Calculated properties

[GGA-PBE] Ru₇Nb₅TaTi (Amm2, no. 38): distance from ruthenium to the furthest atom in its first coordination sphere = 3.125 Å
[r²SCAN] RuBi₂PbO₆ (Pmm2, no. 25): distance from ruthenium to the furthest atom in its first coordination sphere = 2.068 Å
[GGA-PBE] NbRuO₄ (Cmmm, no. 65): distance from ruthenium to the furthest atom in its first coordination sphere = 2.046 Å
[PBE+D3(BJ)] ordered RuCl₁.₅Br₁.₅ (Pm, no. 6), under biaxial strain of +0.5% in the (001) plane: distance from ruthenium to the furthest atom in its first coordination sphere = 2.498 Å, strain perpendicular to the (001) plane = -0.312 %